Computed values

rev-vdW-DF2 run on N substituting for one Nb atom at a depth of 1.2 Å in Si-terminated NbSi₂(10-12), optimized geometry has N off its nominal site (remark: this method missed its lab check on pure metals) finished: substitution energy (N taken from gaseous NH3 minus 3/2 H2, Nb returned to solid Nb) = 3.20 eV, segregation energy (from the like site 4.1 Å deep, negative if this site is favored) = -1.75 eV
B2GP-PLYP-D3(BJ)//ωB97X-D3(BJ) run on SnFI → SnF + I (gas phase) (remark: not checked against measurements) finished: bond dissociation energy at 0 K = 2.85 eV
HSE06 ΔSCF on r2SCAN geometries run on HfZrO4 in Pc, N on O's site next to a vacancy of O, polar orthorhombic phase, Hf and Zr in alternate (001) planes, charge +1, on the O site with 2 Hf at 2.04 to 2.13 Å and 1 Zr at 2.17 Å and the O site with 2 Hf at 2.13 to 2.25 Å and 2 Zr at 2.13 to 2.26 Å, atom: N with 2 Hf at 2.06 to 2.26 Å, 2 Zr at 2.13 to 2.23 Å and 3 O at 2.59 to 2.67 Å, part of the defect (remark: such values missed their lab check) finished: core-level N 1s binding-energy shift (relative to N on O's site at charge -1) = 0.72 eV
r²SCAN run on La-doped wurtzite Al₀.₆₇Sc₀.₃₃N with La on 8.33% of cation sites, (0001) film, -1% biaxial strain, one Al₂₈Sc₁₆La₄N₄₈ SQS (remark: not checked against measurements) finished: lattice constant a = 3.300 Å, lattice constant c = 5.170 Å
transition-state theory on r2SCAN+rVV10 run on slab of Si(111) whose top-layer atoms are each capped with one H, etch step (*Si)3Si• + CF3I(g) → (*Si)3SiI + CF3(g) (the dangling bond taking I from CF3I), simulation cell of 1.15 nm² (remark: this method missed its lab check on barriers; a barrierless path may exist; semilocal DFT tends to lower or remove radicals' barriers) finished: log10 of the rate of crossing the barrier in s⁻¹ (from the gas at 1 Torr, per free site, 25 °C) = 1.7, log10 of the rate of crossing the barrier in s⁻¹ (from the gas at 1 Torr, per free site, 250 °C) = 1.7, log10 of the rate of crossing the barrier in s⁻¹ (from the gas at 1 Torr, per free site, 600 °C) = 1.9, log10 of the rate constant of crossing the barrier in s⁻¹ (from the adsorbed state, 25 °C) = 8.5, log10 of the rate constant of crossing the barrier in s⁻¹ (from the adsorbed state, 250 °C) = 10.3, log10 of the rate constant of crossing the barrier in s⁻¹ (from the adsorbed state, 600 °C) = 11.3
r²SCAN run on titanium mononitride in Fm-3m, unsupported 3.06-nm-thick nanosheet with (111) faces, made, 25 atomic planes, both outermost planes Ti, [10-1] transport at 300 K, from projections onto atom-centered spheres (remark: magnetic here, unlike the bulk, perhaps spuriously) finished: share of the ballistic conductance (layer 1 from the top, Ti) = 7.8 %, share of the ballistic conductance (layer 2 from the top, N) = 0.4 %, share of the ballistic conductance (layer 3 from the top, Ti) = 3.8 %, share of the ballistic conductance (layer 4 from the top, N) = 0.7 %, share of the ballistic conductance (layer 5 from the top, Ti) = 7.9 %, share of the ballistic conductance (layer 6 from the top, N) = 0.9 %
r2SCAN+rVV10 run on wurtzite GaN with Er on 33.3% of the cation sites, stress-free, one quasi-random Ga32Er16N48 cell (remark: not checked against measurements) finished: static permittivity perpendicular to c (at fixed strain) = 10.98, static permittivity along c (at fixed strain) = 13.89
r²SCAN run on Σ73 (11 5 0)[001] symmetric tilt grain boundary in bcc W (remark: this method missed its lab check) finished: grain boundary energy = 3.051 J/m², excess volume per area = 0.35 Å
PBE0-D3(BJ)//ωB97X-D3(BJ) run on gas-phase ion-pair formation e⁻ + AlBr3(thf) → AlBr3⁻ + THF⁺ + e⁻, thf: tetrahydrofuran (remark: not checked against measurements) finished: thermochemical threshold energy at 0 K = 8.94 eV
r2SCAN+rVV10 run on dried amorphous SiO2, with strained, exposed Si and 1.4 free OH per nm², C atom (bonded to H, O and 2 C) of intact adsorbed iPrOH, coverage 0.69 per nm² (remark: one small patch, and a learned potential made the glass; the surface is metastable, as it has a lower form; at best metastable, as a reacted form is lower) finished: bond length C-H = 1.09 Å, bond length C-O = 1.50 Å, bond length C-C = 1.51 Å, height above the adsorbate-free surface's top heavy atom = 0.8 Å
r2SCAN+rVV10 run on HfO₂:Sn (Pca2₁, Sn on 18.8% of cation sites), σ = 0, Hf₂₆Sn₆O₆₄ SQS (one configuration), homogeneous P reversal through Pbcm, O anions traversing the metal planes (remark: not checked against measurements) finished: switching barrier = 163.5 meV per formula unit, energy of the reversed state relative to the start, with the dopants left in place = 1.0 meV per formula unit, spontaneous polarization (half the charge switched along c) = 73.4 μC/cm²
scalar-relativistic LDA run on pair of neutral Ge and Ta atoms in vacuum, lowest state identified, atoms colliding head-on, vs. initial relative kinetic energy (remark: not checked against measurements) finished: distance of closest approach (at 300 eV) = 0.885 Å, distance of closest approach (at 1000 eV) = 0.662 Å, distance of closest approach (at 3000 eV) = 0.487 Å
r²SCAN run on amorphous indium gallium zinc oxide with an atomic ratio of In:Ga:Zn = 4:1:1, O atom (bonded to 4 In; 3.07 Å from the defect) at an O vacancy holding one H (charge -1; as H on metal; the missing O was bonded to 1 In and 2 Ga; nearest metals Zn at 1.7 Å, In at 1.8 Å, In at 2.3 Å, In at 2.4 Å and Ga at 3.5 Å) (remark: not checked against measurements; a learned potential made the glass; metals trap two of the electrons, and in HSE06 such forms are almost never as stable as charge +1; without the cell's charged background, about 0.2 eV higher per unit of positive charge; with the core hole its sign may differ) finished: initial-state O 1s binding-energy shift (relative to its element's mean in the defect-free film) = 0.32 eV, initial-state O 1s binding-energy shift (relative to the same atom without the defect) = -0.12 eV
PBEsol (partly with r2SCAN force constants) + T-matrix and Boltzmann transport run on bixbyite indium(III) oxide in Ia-3, Cu_In center, 1×10²⁰ cm⁻³ of neutral defects at In(S₆) sites, each with 2 unpaired electrons (remark: the same calculation in r2SCAN missed its lab check; leaves out scattering by the defect's spin or reorientation) finished: mean phonon-defect scattering rate from the force-constant change alone (0.5 THz) = 0.0094 ns⁻¹, mean phonon-defect scattering rate from the force-constant change alone (1 THz) = 0.12 ns⁻¹, mean phonon-defect scattering rate from the force-constant change alone (1.5 THz) = 0.56 ns⁻¹, mean phonon-defect scattering rate from the force-constant change alone (2 THz) = 1.8 ns⁻¹, mean phonon-defect scattering rate from the force-constant change alone (3 THz) = 20 ns⁻¹, mean phonon-defect scattering rate from the force-constant change alone (4 THz) = 21 ns⁻¹
ωB97M-V//ωB97X-D3(BJ) run on NCO⁺ + Si(NCO)₃ + 2e⁻ fragmentation channel of gas-phase Si(NCO)₄ under electron impact (remark: not checked against measurements) finished: thermochemical threshold energy at 0 K = 17.04 eV
ωB97M-V//ωB97X-D3(BJ) run on gas-phase dissociative electron attachment e⁻ + SnCl2(OMe2) → SnCl2⁻ + Me2O (remark: not checked against measurements) finished: thermochemical threshold energy at 0 K = -0.84 eV
rev-vdW-DF2//r2SCAN+rVV10 run on bare Ru(0001), reaction HfCp(NMe2)3 → C11H22HfN3* + H* (by C-H scission; HfCp(NMe2)3 = (cyclopentadienyl)tris(dimethylamido)hafnium) at a full inhibitor layer of ethanethiol (bound by EtSH → C2H5S* + ½ H2; 6.3 per nm²), less one molecule per cell,, 1.57 nm² cell (remark: not checked against measurements; an unconfirmed saddle; the inhibitors move aside, over an unknown barrier) finished: transition-state energy (relative to the separated reactants) = 1.49 eV, activation barrier (from the adsorbed state) = 2.09 eV, shift of the transition-state energy by the inhibitor (inhibited less uninhibited surface, each at its best site) = 3.82 eV
vdW-DF2 run on Me2O adsorbed on bare Cu(111), coverage 1.14 × 10¹⁴ cm⁻², molecular state (remark: the same calculation in r2SCAN+rVV10 missed its lab check) finished: adsorption energy (negative if bound) = -0.37 eV
ωB97M-V//ωB97X-D3(BJ) run on Cl⁺ elimination from ZrCl₃(OAc)⁺ in vacuum to yield ZrCl₂(OAc) (remark: not checked against measurements) finished: dissociation energy at 0 K = 7.35 eV
r2SCAN+rVV10 run on one Cu adatom on pseudomorphic 2 ML Cu/Rh(111) (remark: not checked against measurements; the program warned about an electronic state; the slab's magnetism may be an artefact; the added element's arrangement is assumed) finished: hopping diffusion barrier in the easiest direction = 0.053 eV
r2SCAN+rVV10//rev-vdW-DF2 run on the reaction CO2* → CO* + O* on Si-terminated hexagonal MoSi2(10-11) (remark: not checked against measurements) finished: reaction energy (each species adsorbed separately) = -1.07 eV
ωB97M-V/SMD//B3LYP-D4 run on the aqueous reaction HCl + Zr(OH)3(OZrF3) → ZrF3Cl + Zr(OH)4, undissociated molecules at 1 mol/L in pure water, no explicit solvent (remark: checked against only a few measurements) finished: Gibbs energy of reaction at 25 °C = -3.2 kJ/mol, electronic energy of reaction = 6.1 kJ/mol
LAK on r2SCAN geometries run on non-crystalline InGaZnO₄ formed by cooling at 270 kelvin per picosecond, Ga atom (bonded to 4 O; 2.78 Å from the defect) at interstitial H (charge -1; as H on metal; nearest metals Ga at 1.6 Å, Ga at 2.2 Å, In at 2.2 Å, Ga at 2.8 Å and Zn at 3.0 Å) (remark: such values missed their lab check; a learned potential made the glass; usually not the lowest form at this charge; the sign means little, as η is near 1) finished: quadrupole coupling C_Q of ⁷¹Ga = -14.1 MHz
LDA run on Ti substituting for Al at the Σ5 (210)[001] symmetric tilt grain boundary in L12 Al3Sc, 0.89 solute atoms per nm² (remark: the functionals differ on the solute's moment) finished: magnetic moment of the Ti solute = 0.00 μB